DFT results

[r²SCAN+rVV10] pseudomorphic Al/Mo(110), 2-ML overlayer: work function = 4.30 eV, shortest distance from the first layer to substrate Mo = 2.67 Å, Bader charge per atom of the first layer = 0.37 e, magnitude of the top layer's Hirshfeld spin moment per atom = 0.00 μB
[one-shot HSE06 on r²SCAN+rVV10 orbitals and geometries] a free-standing (001) film of 6 cation layers cut from polar orthorhombic (Pca21) Hf0.5Zr0.5O2, polar axis c, Hf and Zr in alternate planes, 1×2 cell, with 2 × (OH⁻ added on the positive face and H⁺ added on the negative face), doped with 1 Ti for Hf per 53 Å² cell, dopants in the middle layers (remark: not checked against measurements; sensitive to the arrangement of H; the k-mesh can miss a band edge): ionisation energy (polarization's positive face) = 7.64 eV, ionisation energy (polarization's negative face) = 6.55 eV, electron affinity (polarization's positive face) = 2.40 eV, electron affinity (polarization's negative face) = 1.31 eV, calculated band gap (counting any surface states) = 5.24 eV
[LC-ωPBE-D3(BJ)/SMD//B3LYP-D4] aqueous cleavage of the Sn-O bond of Sn(OH)3-OZn(OH)(H2O)2 (a cluster model of an oxide of In, Ga, Zn or Sn, such as IGZO or ITO) by HCl, with 3 extra waters treated explicitly, 1 mol L⁻¹ preassembled etchant, metal first coordinates the incoming group (remark: this method missed its lab check; includes the metal's uptake of water; the metal may hold too few waters; forms with a further bridge, which can be much lower, were left out): Gibbs energy of the reactant complex relative to the separated reactants (25 °C) = -131.1 kJ/mol, Gibbs energy of the first transition state relative to the separated reactants (Sn-Cl forms, 25 °C) = -100.1 kJ/mol, Gibbs energy of the intermediate relative to the separated reactants (with the bond whole and a new group other than water on the metal, 25 °C) = -147.2 kJ/mol, Gibbs energy of the second transition state relative to the separated reactants (Sn-O breaks, 25 °C) = -83.0 kJ/mol, Gibbs energy of the product complex relative to the separated reactants (25 °C) = -113.1 kJ/mol
[HSE06] polar orthorhombic hafnium(IV) oxide (Pca21), Ti_{Hf}–O_{i} complex, ground-state structure at each charge state q (remark: not checked against measurements): transition level above the valence band top at a hydrostatic volume change of -1.5% (0/-2) = 2.455 eV, transition level above the valence band top at a hydrostatic volume change of +1.5% (0/-2) = 2.427 eV, transition level above the valence band top at -2% biaxial strain in the (001) plane (0/-2) = 2.349 eV, transition level above the valence band top at -1% strain under uniaxial stress along [100] (0/-2) = 2.399 eV, transition level above the valence band top at +1% strain under uniaxial stress along [100] (0/-2) = 2.477 eV
[transition-state theory on rev-vdW-DF2//r²SCAN+rVV10] amorphous SiO2 surface with an OH density of 4.1 nm⁻², methoxo(methyl)bis(methylcyclopentadienyl)hafnium adsorbed on a full inhibitor layer of butylphosphonic acid (bound by BuPO3H2 + OH* → PC4H10O3* + H2O; 3.4 per nm²), supercell area 1.45 nm², p_gas = 10 Pa (remark: not checked against measurements; one patch of a glass that a learned potential made; the slab has a lower form; with estimated vibrations): log10 of the equilibrium fractional coverage by the intact molecule, ignoring reactions (250 °C) = -7.7
[r²SCAN+rVV10] a-Ta2O5, one He atom, TS geometry at one supercell's bottleneck, ringed by 6 Ta and 6 O atoms and centred 1.83 Å from the nearest atom of the empty host, with a closest He–O contact of 2.04 Å (remark: a learned potential made the glass): harmonic wavenumber of the guest with the glass held still (highest mode) = 730 cm-1, harmonic wavenumber of the guest with the glass held still (2nd highest mode) = 490 cm-1
[RPBE//rev-vdW-DF2] AlH2I on the Al-terminated (001) surface of θ-phase CuAl2 (remark: the same calculation in rev-vdW-DF2 missed its lab check): adsorption energy (negative if bound) = -1.32 eV, formation energy (against Al(s), HI(g) and H2(g)) = -1.44 eV
[a collision-limit estimate on r²SCAN-D4//PBE0-D3(BJ)] gas-phase reaction [AlCl2(SH)]2 → 2 AlCl2(SH) (remark: not checked against measurements): log10 of an upper bound on the high-pressure rate constant in s⁻¹ (200 °C) = 1.4, log10 of an upper bound on the high-pressure rate constant in s⁻¹ (300 °C) = 4.7, log10 of an upper bound on the high-pressure rate constant in s⁻¹ (400 °C) = 7.1
[r²SCAN+rVV10 with HSE06 band edges] alpha-germanium(II) telluride, point defect Ru_{i}, at the chemical-potential limit giving the lowest formation energy, Δμ(Ru) = -1.07 eV (elemental reference) (remark: a lower state may be missing; not checked against measurements): formation energy with Fermi level at valence band top (charge +1) = 2.42 eV, formation energy with Fermi level at valence band top (charge 0) = 2.45 eV, formation energy with Fermi level at valence band top (charge -1) = 2.84 eV, formation energy with Fermi level at valence band top (charge -2) = 3.34 eV, formation energy with Fermi level in mid gap = 2.45 eV
[HSE06-D3(BJ)//r²SCAN+rVV10 with a ωB97M-V cluster correction] 4H-SiC(0001) with all surface Si atoms passivated by one OH each, etch step (*C)3Si(OH) + HF(g) → (*C)3SiF + H2O(g) (HF replacing OH), cell area 0.98 nm² (remark: not checked against measurements; on the hexagonally stacked one of this polytype's two terraces): adsorption energy before reaction (negative if bound) = -0.44 eV, reaction energy (from the separated reactants to the separated products) = -0.13 eV, reaction energy (from the separated reactants to the adsorbed products, before desorption) = -0.58 eV, desorption energy of the gaseous product = 0.45 eV
[r2SCAN] low-density amorphous structure of InGaZnO4 at 5.24 grams per cubic centimetre, O atom (bonded to 2 In and 1 Ga; 3.21 Å from the defect) at an O vacancy holding one H (charge -1; as H on metal; the missing O was bonded to 2 In and 1 Zn; nearest metals In at 1.6 Å, In at 1.8 Å, Zn at 2.2 Å, Zn at 2.6 Å and In at 3.4 Å) (remark: such values missed their lab check; a learned potential made the glass; metals trap two of the electrons, and in HSE06 such forms are almost never as stable as charge +1): quadrupole coupling C_Q of ¹⁷O = 3.81 MHz, field-gradient asymmetry η = 0.19
[r²SCAN-D4/SMD//B3LYP-D4 with no outer waters] aqueous conversion of [Ru(C6H6O7)(H2O)4]⁺ (octahedral, doublet, ligand bound by 1 alcohol O and 1 carboxyl O, protonated at carboxyl O ×2) to [Ru(C6H6O7)(H2O)3]⁺ (octahedral, doublet, ligand bound by 1 alcohol OH and 2 carboxyl O, protonated at carboxyl O and coordinated alcohol O), balanced by liquid water; ligand, in any protonation state: citrate (remark: not checked against measurements): standard Gibbs energy change at 25 °C = -0.7 kJ/mol